{"compound": "Na3CrNp3S8", "space_group": "R-3m", "method": "r2SCAN", "magnetization M [Bohr magnetons per atom]": 0.93}
{"compound": "triclinic RbFeHfTe3", "space_group": "P-1", "method": "r2SCAN+rVV10", "magnetization M [Bohr magnetons per atom]": 0.00}
{"compound": "orthorhombic KEuFeO3", "space_group": "Cmcm", "method": "r2SCAN+U", "magnetization M [Bohr magnetons per atom]": 0.33}
{"compound": "CuZnPtO4", "space_group": "Imma", "method": "r2SCAN+U", "magnetization M [Bohr magnetons per atom]": 0.00}
{"compound": "monoclinic ScFeZn11", "space_group": "C2/m", "method": "r2SCAN", "magnetization M [Bohr magnetons per atom]": 0.00}
{"compound": "Ba3Cr2TaO9", "space_group": "Ama2", "method": "r2SCAN+U", "magnetization M [Bohr magnetons per atom]": 0.00}
{"compound": "orthorhombic Co3Ni13", "space_group": "Amm2", "method": "r2SCAN", "magnetization M [Bohr magnetons per atom]": 0.94}
{"compound": "orthorhombic MnFe5Al6", "space_group": "Cmmm", "method": "r2SCAN", "magnetization M [Bohr magnetons per atom]": 0.04}
{"compound": "monoclinic Rb2Na2IrO4", "space_group": "P21/c", "method": "r2SCAN", "magnetization M [Bohr magnetons per atom]": 0.00}
{"compound": "tetragonal Hf2FeCoIr2Al2", "space_group": "P-4m2", "method": "r2SCAN", "magnetization M [Bohr magnetons per atom]": 0.00}
{"compound": "cubic Cr3Ga", "space_group": "Fm-3m", "method": "r2SCAN", "magnetization M [Bohr magnetons per atom]": 0.74}
{"compound": "rhombohedral Na3MnRh3S8", "space_group": "R-3m", "method": "r2SCAN", "magnetization M [Bohr magnetons per atom]": 0.00}
{"compound": "Y3CoAu", "space_group": "C2/m", "method": "r2SCAN", "magnetization M [Bohr magnetons per atom]": 0.00}
{"compound": "PbFe4As10O22", "space_group": "P-1", "method": "r2SCAN+U+rVV10", "magnetization M [Bohr magnetons per atom]": 0.00}
{"compound": "tetragonal TaNbFe", "space_group": "I4mm", "method": "r2SCAN", "magnetization M [Bohr magnetons per atom]": 0.27}
{"compound": "Cs2Ce2PuS6", "space_group": "C2/m", "method": "r2SCAN+rVV10", "magnetization M [Bohr magnetons per atom]": 0.55}
{"compound": "hexagonal Y6FeIn2", "space_group": "P-62m", "method": "r2SCAN", "magnetization M [Bohr magnetons per atom]": 0.14}
{"compound": "tetragonal YFe4Zn8", "space_group": "I4/mmm", "method": "r2SCAN", "magnetization M [Bohr magnetons per atom]": 0.00}
{"compound": "ScV4Si3", "space_group": "Amm2", "method": "r2SCAN", "magnetization M [Bohr magnetons per atom]": 0.02}
{"compound": "monoclinic Ag3InBr2Cl6", "space_group": "C2/m", "method": "r2SCAN+rVV10", "magnetization M [Bohr magnetons per atom]": 0.00}
{"compound": "tetragonal MnRu5Si4", "space_group": "P4/mmm", "method": "r2SCAN", "magnetization M [Bohr magnetons per atom]": 0.00}
{"compound": "monoclinic NaYCoWO6", "space_group": "P21", "method": "r2SCAN+U", "magnetization M [Bohr magnetons per atom]": 0.00}
{"compound": "monoclinic AcRhF7", "space_group": "P21", "method": "r2SCAN", "magnetization M [Bohr magnetons per atom]": 0.00}
{"compound": "monoclinic Ca2ScIrO6", "space_group": "P21/c", "method": "r2SCAN", "magnetization M [Bohr magnetons per atom]": 0.20}
{"compound": "monoclinic GeVTe6", "space_group": "C2/m", "method": "r2SCAN+rVV10", "magnetization M [Bohr magnetons per atom]": 0.00}
{"compound": "cubic MnPd2As", "space_group": "Fm-3m", "method": "r2SCAN", "magnetization M [Bohr magnetons per atom]": 1.09}
{"compound": "Co3Ni2Ir2", "space_group": "C2/m", "method": "r2SCAN", "magnetization M [Bohr magnetons per atom]": 1.32}
{"compound": "triclinic KAg2RhCl8", "space_group": "P-1", "method": "r2SCAN+rVV10", "magnetization M [Bohr magnetons per atom]": 0.00}
{"compound": "orthorhombic Eu2AuGe3", "space_group": "Fmmm", "method": "r2SCAN", "magnetization M [Bohr magnetons per atom]": 2.33}
{"compound": "rhombohedral Co3Mn3S8", "space_group": "R-3m", "method": "r2SCAN", "magnetization M [Bohr magnetons per atom]": 0.28}
{"compound": "VMo2Si6", "space_group": "C222", "method": "r2SCAN", "magnetization M [Bohr magnetons per atom]": 0.00}
{"compound": "TlPuGe2Br8", "space_group": "P-1", "method": "r2SCAN+rVV10", "magnetization M [Bohr magnetons per atom]": 0.42}